First-principles data

PrZn₃As₃ (P6₃/mmc) was studied in r2SCAN shifted to the HSE06 gap, where its refractive index at long wavelengths equals 3.64, its electronic permittivity equals 13.2, its refractive index at 589 nm equals 4.70, its birefringence at long wavelengths equals 0.055, its birefringence at 589 nm equals 0.426 and its onset of direct absorption at 1 per μm equals 1.57 eV.
K₂PtSe₂ (Immm) was studied in r2SCAN+rVV10 shifted to the HSE06 gap, where its refractive index at long wavelengths equals 2.38, its electronic permittivity equals 5.67, its refractive index at 589 nm equals 2.58, its birefringence at long wavelengths equals 0.686, its birefringence at 589 nm equals 0.907 and its onset of direct absorption at 1 per μm equals 2.82 eV.
Within r2SCAN shifted to the HSE06 gap, K₂AuPO₄ (P2₁/m) is found to have a refractive index at long wavelengths of 1.79, an electronic permittivity of 3.20, a refractive index at 589 nm of 1.85, a birefringence at long wavelengths of 0.263, a birefringence at 589 nm of 0.350 and a Abbe number of 18.
Within r2SCAN+U+rVV10 shifted to the HSE06 gap, VO(SO4)·3H2O (P21/c) is found to have a refractive index at long wavelengths of 1.62, an electronic permittivity of 2.63, a refractive index at 589 nm of 1.64, a birefringence at long wavelengths of 0.098, a birefringence at 589 nm of 0.105 and a Abbe number of 55.
TlPuCl₄ (C2/c) was studied in r2SCAN+rVV10 shifted to the HSE06 gap, where its refractive index at long wavelengths equals 1.81, its electronic permittivity equals 3.26, its refractive index at 589 nm equals 1.84, its birefringence at long wavelengths equals 0.049, its birefringence at 589 nm equals 0.052 and its Abbe number equals 36.
Within r2SCAN+U shifted to the HSE06 gap, TlFe(SeO₄)₂ (R3̄) is found to have a refractive index at long wavelengths of 1.89, an electronic permittivity of 3.58, a refractive index at 589 nm of 1.95, a birefringence at long wavelengths of 0.009, a birefringence at 589 nm of 0.012 and a Abbe number of 20.
KBi2CuS4 (Cmc21) was studied in r2SCAN shifted to the HSE06 gap, where its refractive index at long wavelengths equals 3.06, its electronic permittivity equals 9.36, its refractive index at 589 nm equals 3.59, its birefringence at long wavelengths equals 0.135, its birefringence at 589 nm equals 0.244 and its onset of direct absorption at 1 per μm equals 1.68 eV.
KPdPuS3 (Cmcm) was studied in r2SCAN shifted to the HSE06 gap, where its refractive index at long wavelengths equals 3.03, its electronic permittivity equals 9.16, its refractive index at 589 nm equals 2.64, its birefringence at long wavelengths equals 1.074, its birefringence at 589 nm equals 0.388 and its onset of direct absorption at 1 per μm equals 1.42 eV.
CaMnTeO₆ (P3̄1c) was studied in r2SCAN+U shifted to the HSE06 gap, where its refractive index at long wavelengths equals 2.01, its electronic permittivity equals 4.02, its refractive index at 589 nm equals 2.07, its birefringence at long wavelengths equals 0.151, its birefringence at 589 nm equals 0.174 and its Abbe number equals 23.
SrB₂S₄ (R3̄) was studied in r2SCAN shifted to the HSE06 gap, where its refractive index at long wavelengths equals 2.10, its electronic permittivity equals 4.42, its refractive index at 589 nm equals 2.19, its birefringence at long wavelengths equals 0.376, its birefringence at 589 nm equals 0.438 and its Abbe number equals 16.
Within r2SCAN+U+rVV10 shifted to the HSE06 gap, Cs₂MgNiCl₆ (P3̄m1) is found to have a refractive index at long wavelengths of 1.72, an electronic permittivity of 2.96, a refractive index at 589 nm of 1.74, a birefringence at long wavelengths of 0.013, a birefringence at 589 nm of 0.014 and a Abbe number of 45.
C₇H₆FNO₄ (C2/c) was studied in r2SCAN+rVV10 shifted to the HSE06 gap, where its refractive index at long wavelengths equals 1.68, its electronic permittivity equals 2.82, its refractive index at 589 nm equals 1.71, its birefringence at long wavelengths equals 0.389, its birefringence at 589 nm equals 0.423 and its Abbe number equals 29.